DFT results

wurtzite-structure GaN containing 8.33 at.% strontium and 8.33 at.% silicon relative to total cations, fully relaxed Ga₄₀Sr₄Si₄N₄₈ supercell, one special quasi-random structure by HSE06 (remark: not checked against measurements) => κ_⊥ (static, perpendicular to c, fixed strain) 10.16, ε_33^S (static) 11.50
wurtzite GaN containing 8.33 at.% scandium relative to total cations, fully relaxed Ga₄₄Sc₄N₄₈ supercell, one special quasi-random structure by r2SCAN (remark: not checked against measurements) => κ_⊥ (static, perpendicular to c, fixed strain) 9.90, ε_33^S (static) 11.19
wurtzite-structure AlN containing 6.25 at.% zinc and 2.08 at.% molybdenum relative to total cations, fully relaxed Al₄₄Zn₃MoN₄₈ supercell, one special quasi-random structure by PBEsol => κ_⊥ (static, perpendicular to c, fixed strain) 8.96, ε_33^S (static) 11.20
wurtzite GaN containing 25 at.% neodymium relative to total cations, fully relaxed Ga₃₆Nd₁₂N₄₈ supercell, one special quasi-random structure by r2SCAN (remark: not checked against measurements) => κ_⊥ (static, perpendicular to c, fixed strain) 12.69, ε_33^S (static) 14.95
wurtzite GaN containing 8.33 at.% indium relative to total cations, (0001)-oriented film at +1% biaxial strain, single Ga₄₄In₄N₄₈ special quasirandom structure by r2SCAN+rVV10 (remark: not checked against measurements) => κ_⊥ (static, perpendicular to c, fixed strain) 10.14, ε_33^S (static) 11.01
wurtzite ZnO containing 16.7 at.% magnesium relative to total cations, (0001)-oriented film at +1% biaxial strain, single Zn₄₀Mg₈O₄₈ special quasirandom structure by LDA (remark: not checked against measurements) => κ_⊥ (static, perpendicular to c, fixed strain) 8.49, ε_33^S (static) 9.45
wurtzite Al₀.₇₅Sc₀.₂₅N containing 8.33 at.% lanthanum relative to total cations, (0001)-oriented film at +2% biaxial strain, single Al₃₂Sc₁₂La₄N₄₈ special quasirandom structure by LDA (remark: not checked against measurements) => κ_⊥ (static, perpendicular to c, fixed strain) 11.53, ε_33^S (static) 17.18
wurtzite-structure AlN containing 16.7 at.% zinc and 16.7 at.% zirconium relative to total cations, (0001)-oriented film at +3% biaxial strain, single Al₃₂Zn₈Zr₈N₄₈ special quasirandom structure by PBEsol (remark: not checked against measurements) => κ_⊥ (static, perpendicular to c, fixed strain) 11.28, ε_33^S (static) 17.16
wurtzite AlN with Mg on 16.7% of the cation sites and Hf on 16.7% of the cation sites, (0001) film at 0% biaxial strain, one quasi-random Al32Mg8Hf8N48 cell by LDA (remark: not checked against measurements) => κ_⊥ (static, perpendicular to c, fixed strain) 9.29, ε_33^S (static) 12.61
wurtzite Al0.67Sc0.33N with Si on 6.25% of the cation sites and compensating vacancies on 2.08% of the cation sites, stress-free, one quasi-random Al28Sc16Si3N48 cell by r2SCAN => κ_⊥ (static, perpendicular to c, fixed strain) 9.76, ε_33^S (static) 13.08
wurtzite GaN containing 33.3 at.% lutetium relative to total cations, (0001)-oriented film at -2% biaxial strain, single Ga₃₂Lu₁₆N₄₈ special quasirandom structure by r2SCAN+rVV10 (remark: not checked against measurements) => κ_⊥ (static, perpendicular to c, fixed strain) 10.14, ε_33^S (static) 11.90
wurtzite-structure AlN containing 8.33 at.% zinc and 8.33 at.% zirconium relative to total cations, (0001)-oriented film at -1% biaxial strain, single Al₄₀Zn₄Zr₄N₄₈ special quasirandom structure by r2SCAN (remark: not checked against measurements) => κ_⊥ (static, perpendicular to c, fixed strain) 8.73, ε_33^S (static) 11.48
wurtzite-structure GaN containing 16.7 at.% calcium and 16.7 at.% germanium relative to total cations, fully relaxed Ga₃₂Ca₈Ge₈N₄₈ supercell, one special quasi-random structure by LDA (remark: not checked against measurements) => κ_⊥ (static, perpendicular to c, fixed strain) 10.96, ε_33^S (static) 11.92
wurtzite GaN with Mg on 8.33% of the cation sites and O on 8.33% of the anion sites, fully relaxed Ga₄₄Mg₄N₄₄O₄ supercell, one special quasi-random structure by LDA (remark: not checked against measurements) => κ_⊥ (static, perpendicular to c, fixed strain) 9.58, ε_33^S (static) 10.73
wurtzite-structure ZnO containing 16.7 at.% lithium and 16.7 at.% aluminum relative to total cations, fully relaxed Zn₃₂Li₈Al₈O₄₈ supercell, one special quasi-random structure by r2SCAN+rVV10 (remark: not checked against measurements) => κ_⊥ (static, perpendicular to c, fixed strain) 8.42, ε_33^S (static) 9.16
wurtzite-structure AlN containing 4.17 at.% strontium and 4.17 at.% titanium relative to total cations, fully relaxed Al₄₄Sr₂Ti₂N₄₈ supercell, one special quasi-random structure by r2SCAN => κ_⊥ (static, perpendicular to c, fixed strain) 8.52, ε_33^S (static) 10.80
wurtzite AlN with In on 16.7% of the cation sites, with the dopants filling adjacent basal planes in turn, stress-free, Al40In8N48 cell by r2SCAN+rVV10 => κ_⊥ (static, perpendicular to c, fixed strain) 8.50, ε_33^S (static) 9.57
wurtzite GaN containing 4.17 at.% boron relative to total cations, (0001)-oriented film at +2% biaxial strain, single Ga₄₆B₂N₄₈ special quasirandom structure by PBEsol (remark: not checked against measurements) => κ_⊥ (static, perpendicular to c, fixed strain) 10.94, ε_33^S (static) 11.51
wurtzite AlN with Zn on 16.7% of the cation sites and Si on 16.7% of the cation sites, (0001) film at 0% biaxial strain, one quasi-random Al32Zn8Si8N48 cell by r2SCAN (remark: not checked against measurements) => κ_⊥ (static, perpendicular to c, fixed strain) 8.56, ε_33^S (static) 9.73
wurtzite-structure GaN containing 16.7 at.% zinc and 16.7 at.% titanium relative to total cations, (0001)-oriented film at 0% biaxial strain, single Ga₃₂Zn₈Ti₈N₄₈ special quasirandom structure by PBEsol (remark: not checked against measurements) => κ_⊥ (static, perpendicular to c, fixed strain) 12.13, ε_33^S (static) 14.15
wurtzite ZnO with Mg on 33.3% of the cation sites, (0001) film at +3% biaxial strain, one quasi-random Zn32Mg16O48 cell by LDA (remark: not checked against measurements) => κ_⊥ (static, perpendicular to c, fixed strain) 7.97, ε_33^S (static) 9.81
wurtzite-structure AlN containing 25 at.% calcium and 25 at.% titanium relative to total cations, fully relaxed Al₂₄Ca₁₂Ti₁₂N₄₈ supercell, one special quasi-random structure by LDA => κ_⊥ (static, perpendicular to c, fixed strain) 11.49, ε_33^S (static) 14.26
wurtzite Al₀.₆₇Sc₀.₃₃N containing 4.17 at.% yttrium relative to total cations, fully relaxed Al₃₀Sc₁₆Y₂N₄₈ supercell, one special quasi-random structure by PBEsol => κ_⊥ (static, perpendicular to c, fixed strain) 10.32, ε_33^S (static) 14.67
wurtzite AlN with In on 8.33% of the cation sites and Y on 8.33% of the cation sites, stress-free, one quasi-random Al40In4Y4N48 cell by LDA => κ_⊥ (static, perpendicular to c, fixed strain) 9.11, ε_33^S (static) 10.84
wurtzite Ga₀.₇₅Sc₀.₂₅N containing 4.17 at.% indium relative to total cations, fully relaxed Ga₃₄Sc₁₂In₂N₄₈ supercell, one special quasi-random structure by r2SCAN (remark: not checked against measurements) => κ_⊥ (static, perpendicular to c, fixed strain) 10.56, ε_33^S (static) 12.66
wurtzite GaN containing 41.7 at.% lutetium relative to total cations, fully relaxed Ga₂₈Lu₂₀N₄₈ supercell, one special quasi-random structure by r2SCAN (remark: not checked against measurements) => κ_⊥ (static, perpendicular to c, fixed strain) 10.69, ε_33^S (static) 13.12
wurtzite-structure GaN containing 4.17 at.% beryllium and 4.17 at.% titanium relative to total cations, fully relaxed Ga₄₄Be₂Ti₂N₄₈ supercell, one special quasi-random structure by r2SCAN (remark: not checked against measurements) => κ_⊥ (static, perpendicular to c, fixed strain) 10.01, ε_33^S (static) 11.26
wurtzite-structure AlN containing 12.5 at.% boron and 12.5 at.% lanthanum relative to total cations, fully relaxed Al₃₆B₆La₆N₄₈ supercell, one special quasi-random structure by r2SCAN => κ_⊥ (static, perpendicular to c, fixed strain) 12.64, ε_33^S (static) 13.81
wurtzite Al0.75Sc0.25N with Y on 8.33% of the cation sites, stress-free, one quasi-random Al32Sc12Y4N48 cell by HSE06 => κ_⊥ (static, perpendicular to c, fixed strain) 9.50, ε_33^S (static) 13.17
wurtzite-structure GaN containing 2.08 at.% lithium and 4.17 at.% titanium relative to total cations, fully relaxed Ga₄₅Ti₂LiN₄₈ supercell, one special quasi-random structure by r2SCAN+rVV10 (remark: not checked against measurements) => κ_⊥ (static, perpendicular to c, fixed strain) 9.96, ε_33^S (static) 11.18
wurtzite Al₀.₆₇Sc₀.₃₃N with Mg on 4.17% of the cation sites and O on 4.17% of the anion sites, fully relaxed Al₃₀Sc₁₆Mg₂N₄₆O₂ supercell, one special quasi-random structure by PBEsol => κ_⊥ (static, perpendicular to c, fixed strain) 9.87, ε_33^S (static) 14.95
wurtzite AlN with Zr on 6.25% of the cation sites and compensating vacancies on 2.08% of the cation sites, (0001) film at -2% biaxial strain, one quasi-random Al44Zr3N48 cell by r2SCAN+rVV10 (remark: not checked against measurements) => κ_⊥ (static, perpendicular to c, fixed strain) 8.12, ε_33^S (static) 11.54